{"formula": "crystal of ZnTe with arsenic doping of 10^18.2 per cm³, thermally annealed at 250 °C following 500 °C growth at anion share 0.51 under hydrogen at 10^−1 bar", "xc": "Our DFT code (r2SCAN)", "remark": "an upper limit", "common logarithm of the compensating charge per cubic centimetre": 12}
{"formula": "SnNa2Se3", "sg": "Cc, no. 9", "xc": "HSE06", "computed band gap [eV]": 2.10}
{"formula": "Co2ErB2", "sg": "I4/mmm, no. 139", "xc": "r2SCAN", "remark": "4f moments left out", "magnetic moment per atom [μB per atom]": 0.00}
{"formula": "H3C–Si–Si–OCH3 dimers", "xc": "VASP (PBE, half hole)", "O 1s XPS peak shift [eV]": -0.12, "Si(2p) core-electron binding energy shift at the left atom [eV]": 0.32}
{"formula": "BaCN2", "sg": "Pa-3", "xc": "r2SCAN+rVV10", "ρ [g cm⁻³]": 3.97, "cohesive energy (E_coh) [eV/atom]": 5.85, "experiment": "BaCN2 (orthorhombic, Pn21a or Pnma): density = 3.11 g/cm³ (single crystal, X-ray density, X-ray diffraction)"}
{"formula": "As-containing Si(001) at −3.5% strain in equilibrium with a reservoir of H at Δμ = −0.3 eV", "xc": "Our DFT code (r2SCAN)", "specific surface energy [J/m^2]": 0.611, "chemical potential for surface clearing [eV]": -1.03, "average of the surface stress [N/m]": 0.978, "phase-boundary distance [eV]": 0.19, "segregation energy ΔE_seg [eV]": -0.984}
{"formula": "PbIBr", "sg": "P-3m1, no. 164", "xc": "HSE06", "computed band gap [eV]": 3.15}
{"formula": "Pd4HgNd8Ba3O20", "sg": "I4/m, no. 87", "xc": "r2SCAN", "cell volume per atom [Å³/atom]": 14.9}
{"formula": "beta-ThSi2", "xc": "PBE", "ρ [g cm⁻³]": 7.79, "decomposition energy (negative if stable) [meV atom⁻¹]": -125, "cohesive energy (E_coh) [eV/atom]": 5.75, "D(EF) [per eV per atom]": 0.48, "experiment": "density = 7.828 g/cm³ (hexagonal, X-ray)"}
{"formula": "IrRu3YLa", "sg": "P-3m1, no. 164", "xc": "PBE", "cell volume per atom [Å³/atom]": 18.6}
{"formula": "Sc3BaN", "sg": "Pm-3m, no. 221", "xc": "r2SCAN", "ρ [g cm⁻³]": 4.48, "cohesive energy (E_coh) [eV/atom]": 3.97, "D(EF) [per eV per atom]": 1.149}
{"formula": "InPdSm", "sg": "P-62m, no. 189", "xc": "r2SCAN", "ρ [g cm⁻³]": 9.10, "decomposition energy (negative if stable) [meV atom⁻¹]": -42, "D(EF) [per eV per atom]": 0.90}